DFT results

At the hybrid DFT (HSE06) level, Gd4LuSc3O12 [P-1] shows a net spin moment of 1.40 μ_B/atom. According to BLYP, C1 Ge4 Si4 Sn1 [Cm] has a density of states within about 0.4 eV of the Fermi energy of 0.101 states/eV per atom.